First-principles data

Within PET-MAD-S 1.6 (machine-learned potential), ScGeS (P4/nmm) is found to have a lowest zone-center optical phonon frequency (negative if imaginary) of 66.70 cm⁻¹. Within PET-OMat-S (machine-learned potential), CaZrBi2 (R-3m, rhombohedral) (+2.4% strain along [1-100], no Poisson relaxation) (remark: without LO-TO splitting) is found to have a highest Γ-point phonon frequency of 166 cm⁻¹. Within rVV10, MgAt2 (P42/nmc) is found to have an electron effective mass m* of 0.17 m_e. MgZnTe2 (Pmc21, orthorhombic) ((100) biaxial strain, ε∥ = +2.4%, ε⊥ = 0) was studied in HSE06, where its calculated minimum direct band gap equals 2.288 eV. Sc2PS (C2/m) was studied in HSE06, where its density of states within about 0.4 eV of the Fermi energy equals 0.313 states/eV per atom. RbCd4P2Bi (R-3m, rhombohedral) was studied in r2SCAN, where its density of states within about 0.2 eV of the Fermi energy equals 0.092 states/eV per atom. Within rev-vdW-DF2, HfZrAu2 (P4mm) is found to have an E_form of -0.61 eV per atom. CuPb2As3 (Cc, monoclinic) (under biaxial strain of +1.5% in the (010) plane) was studied in HISS+SOC, where its density of states within about 0.4 eV of the Fermi energy equals 0.109 states/eV per atom. PdIn2 (I4/mcm, tetragonal) was studied in PBEsol (remark: without LO-TO splitting), where its highest Γ-point phonon frequency equals 208 cm⁻¹. Within r2SCAN, CuGeSbTe (R3m, rhombohedral) ([0001]–[11-20] shear strain: +2.4%) (remark: without LO-TO splitting) is found to have a highest Γ-point phonon frequency of 237 cm⁻¹. Mg2Cd3Te5 (I-4m2, tetragonal) (+2.4% uniaxial deformation along [100]) was studied in r2SCAN, where its low-frequency dielectric constant equals 9.3. Within r2SCAN, Zr3N2 (R-3c, rhombohedral) is found to have a cell volume per atom of 14.5 Å³/atom. Ge3S2Se (Cmcm, orthorhombic) was studied in r2SCAN, where its calculated band gap equals 0.42 eV. Within r2SCAN, AuNi2Si (I4/mcm, tetragonal) is found to have a ρab (phonon-limited, 300 K) of 22.31 μΩ cm, an e-ph resistivity at room temperature (I ∥ c) of 14.07 μΩ cm, an electron-phonon mass enhancement parameter λ of 0.319 and an electronic MFP λe (T = 300 K) of 6.291 nm. AlInO2 (I4mm) (+2% uniaxial strain along [110]) was studied in LDA, where its orientationally averaged electronic relative permittivity εr,∞ equals 4.821 and its static refractive index n(0) averaged over directions equals 2.196. Within MS-B86bl, Y2GaAl (Fm-3m, cubic) is found to have a density of states within about 0.2 eV of the Fermi energy of 0.430 states/eV per atom and a mean carrier speed at the Fermi energy of 5.009 10⁵ m/s. SrMgZn2Ga (Imm2) was studied in r2SCAN, where its resistivity ρ at 300 K equals 19.5 μΩ cm. Zr3Pt (Pm-3n, cubic) (in the unit cell of Ti3Pt) was studied in PBEsol, where its resistivity ρ at 300 K equals 30.8 μΩ cm. Sc3InS (Pm-3m, cubic) was studied in PBEsol, where its lowest zone-center optical phonon frequency (negative if imaginary) equals 89.56 cm⁻¹. Within PBEsol+D4, B2NP (P-4m2, tetragonal) (remark: doubtful) is found to have a low-frequency dielectric constant of 10.2. HfPd2Ni (I4/mmm, tetragonal) was studied in PET-OMat-S (machine-learned potential), where its single-crystal elastic constant C44 equals 88.32 GPa, its Poisson's ratio (Voigt–Reuss–Hill average) equals 0.320, its longitudinal acoustic velocity (polycrystalline average) equals 4.667 km/s, its isotropic aggregate VS equals 2.401 km/s and its Debye temperature ΘD from the average sound velocity equals 323.1 K. SrCoO6Br (P312, trigonal) was studied in PET-OMat-S (machine-learned potential), where its cell volume per atom equals 12.9 Å³/atom. Within PBEsol, Cu2STe (R3m, rhombohedral) is found to have a density of states within about 0.2 eV of the Fermi energy of 0.686 states/eV per atom. InAl4N5 (Imm2, orthorhombic) was studied in PET-OMat-S (machine-learned potential), where its E_form equals -1.11 eV per atom.